Simulation summary

tetragonal La₂NiCu₃Si₄ (space group P-4m2), Pt-for-Cu substitution (PtCu) (site 1 of 3), 1 in 9; HISS; mean density of states in a window of roughly ±0.4 eV centred on EF 0.260 states/eV per atom
tetragonal Mg₂MoPd₉ (space group P4/mmm), neutral vacancy on the Pd sublattice (VPd) (site 3 of 4), 48-atom cell; DFT (PBEsol); mean density of states in a window of roughly ±0.4 eV centred on EF 0.765 states/eV per atom
AgSnMnTe3 (space group P21/m); HISS; mean density of states in a window of roughly ±0.4 eV centred on EF 0.275 states/eV per atom; spin polarization near the Fermi level 65.47 %; largest on-site spin moment 4.447 μB
trigonal Ta₅W₂CN₆ (space group P3m1); DFT (PBEsol); mean density of states in a window of roughly ±0.4 eV centred on EF 0.303 states/eV per atom; Voigt–Reuss–Hill shear modulus 202.5 GPa; modulus of elasticity (Hill average) 512.4 GPa; single-crystal elastic constant C11 638.3 GPa; single-crystal elastic constant C12 212.8 GPa; single-crystal elastic constant C13 194.3 GPa
tetragonal FeSi₂, Pt-for-Si substitution (PtSi), 6.25% Pt; hybrid DFT (HSE06); mean density of states in a window of roughly ±0.4 eV centred on EF 0.170 states/eV per atom
Y6TaO12 (space group R-3), S substituting for O (next to 4 Y), 8.33% S; DFT (LDA); mean density of states in a window of roughly ±0.4 eV centred on EF 0.180 states/eV per atom
YRh2Sn (space group P4/mmm); SG4; mean density of states in a window of roughly ±0.4 eV centred on EF 0.602 states/eV per atom
orthorhombic CaAuMg₂Ga (space group Fmm2); r²SCAN+SOC; mean density of states in a window of roughly ±0.4 eV centred on EF 0.517 states/eV per atom
Hf2MoFe3 (space group R-3m), neutral Mo-on-Hf antisite, 24-atom cell; DFT (r2SCAN) (remark: not the ground state); mean density of states in a window of roughly ±0.4 eV centred on EF 0.750 states/eV per atom; spin polarization near the Fermi level 20.65 %; net spin magnetic moment per cell 22.9 μB; largest on-site spin moment 2.483 μB
tetragonal YB₄ (space group P4/mbm); DFT (PBEsol); mean density of states in a window of roughly ±0.4 eV centred on EF 0.116 states/eV per atom
La2Ni4AgP3 (space group P-4m2), neutral Ag-on-Ni antisite (site 1 of 3), 30-atom cell; hybrid DFT (HSE06); mean density of states in a window of roughly ±0.4 eV centred on EF 0.300 states/eV per atom
monoclinic Ga₈N₃P₃Sb₂ (space group Cm), Fe-for-Ga substitution (FeGa) (site 3 of 8), 6.25% Fe; DFT (PBEsol); mean density of states in a window of roughly ±0.4 eV centred on EF 0.216 states/eV per atom; spin polarization near the Fermi level -36.24 %; net spin magnetic moment per cell 3.392 μB; largest on-site spin moment 2.749 μB
hexagonal Sc₂PdGa₃ (space group P6₃/mmc); hybrid DFT (HSE06); mean density of states in a window of roughly ±0.4 eV centred on EF 0.594 states/eV per atom
Hf₂V₂S₄TeSe₃, 2D sheet; DFT (r2SCAN); mean density of states in a window of roughly ±0.4 eV centred on EF 0.370 states/eV per atom; spin polarization near the Fermi level 75.75 %; largest on-site spin moment 1.443 μB; alloy formation energy referenced to the corresponding HfVS₂Te₂ and HfVS₂Se₂ sheets -3.923 meV/atom
rhombohedral TaWMoCo₉ (space group R3m), Nb-for-Ta substitution (NbTa), 1 in 4; r²SCAN+SOC; mean density of states in a window of roughly ±0.4 eV centred on EF 0.837 states/eV per atom
rhombohedral Hf₃ZrCN₂ (space group R3m), Cl-for-N substitution (ClN) (next to 6 Hf), 1 in 8; HSEsol; mean density of states in a window of roughly ±0.4 eV centred on EF 0.337 states/eV per atom
tetragonal Ba₂Ag₄BiAs₃ (space group P-4m2), neutral vacancy on the Ag sublattice (VAg) (site 1 of 3), 30-atom cell; r²SCAN+SOC; mean density of states in a window of roughly ±0.4 eV centred on EF 0.326 states/eV per atom
orthorhombic TiV₃S₈ (space group Immm); optB86b-vdW+SOC; mean density of states in a window of roughly ±0.4 eV centred on EF 0.705 states/eV per atom
cubic AgTeF₆ (space group Fm-3m); r²SCAN-L; mean density of states in a window of roughly ±0.4 eV centred on EF 0.176 states/eV per atom
Ta3Sn (space group Pm-3n); hybrid DFT (HSE06); mean density of states in a window of roughly ±0.4 eV centred on EF 0.779 states/eV per atom
δ-Pd₂Al₃ (space group P-3m1), Pb-for-Pd substitution (PbPd), 8.33% Pb; DFT (r2SCAN); mean density of states in a window of roughly ±0.4 eV centred on EF 0.195 states/eV per atom
triclinic LaFeAl₁₁ (space group P-1); WC; mean density of states in a window of roughly ±0.4 eV centred on EF 0.464 states/eV per atom
trigonal Nb₂W₂S₅Te₃ (space group P3m1), Ta-for-Nb substitution (TaNb) (site 2 of 2), 1 in 6; r²SCAN+D3(BJ); mean density of states in a window of roughly ±0.4 eV centred on EF 0.448 states/eV per atom
trigonal Hf₂TiC₃ (space group P-3m1), B-for-C substitution (BC) (site 3 of 4), 1 in 24; hybrid DFT (HSE06); mean density of states in a window of roughly ±0.4 eV centred on EF 0.119 states/eV per atom
orthorhombic Nb₅B₂P (space group Fmmm), C-for-P substitution (CP), 1 in 4; r²SCAN+D3(BJ)-ATM+SOC (remark: doubtful: the average over energy may be far from the value at the Fermi level itself, and can even change the other way); mean density of states in a window of roughly ±0.4 eV centred on EF 0.262 states/eV per atom
infinite-layer SrCuO₂, Li-for-Cu substitution (LiCu), 1 in 8; DFT (r2SCAN) (remark: doubtful: the cells may be in different spin or electronic states, so their differences needn't come from the stated change); mean density of states in a window of roughly ±0.4 eV centred on EF 0.164 states/eV per atom
monoclinic TaHf₂S₄Te₂ (space group Cm); optB88-vdW; mean density of states in a window of roughly ±0.4 eV centred on EF 0.547 states/eV per atom
hexagonal Zr₄GaC₃ (space group P6₃/mmc), neutral vacancy on the Zr sublattice (VZr) (3-fold site), 48-atom cell; DFT (r2SCAN); mean density of states in a window of roughly ±0.4 eV centred on EF 0.253 states/eV per atom
Rh2PdZn9 (space group P4/mmm); HSEsol; mean density of states in a window of roughly ±0.4 eV centred on EF 0.314 states/eV per atom
hexagonal FePdNi₆ (space group P-6m2), Pt-for-Ni substitution (PtNi) (site 1 of 2), 1 in 18; HISS; mean density of states in a window of roughly ±0.4 eV centred on EF 0.218 states/eV per atom; spin polarization near the Fermi level -14.13 %; net spin magnetic moment per cell 26.31 μB; largest on-site spin moment 3.412 μB
rhombohedral Ba₂Pd₆GeAs (space group R-3m); DFT (r2SCAN); mean density of states in a window of roughly ±0.4 eV centred on EF 0.353 states/eV per atom
FeCoB2 (space group Amm2); DFT (r2SCAN) (remark: doubtful); mean density of states in a window of roughly ±0.4 eV centred on EF 0.424 states/eV per atom; spin polarization near the Fermi level 10.12 %; largest on-site spin moment 1.329 μB; alloy formation enthalpy from the Cmcm parent compounds FeB and CoB 34.39 meV/atom